First-principles data

Formula & Space group & Case & Method & Result \\
\hline
SnGe3Si2N8 & Pm & +4.5% shear strain between [001] and [010] & DFT-PBEsol & elastic strain energy 5.146 meV per atom; shearing stress 2.971 GPa \\
MgZnTe2 & P-4m2 & - & DFT (LDA) & lowest zone-center optical phonon frequency (negative if imaginary) 51.59 cm⁻¹; average high-frequency dielectric constant 7.243; isotropically averaged refractive index n(λ → ∞) 2.691 \\
Fe$_3$NiBi$_8$O$_{16}$ & C2 & - & PBE+U & V/N 16.6 Å^3/atom \\
P$_4$S$_3$Se$_3$ & Cm & biaxially strained by +2.4% in the (001) plane & PBE+D3(BJ) & V/N 20.5 Å^3/atom \\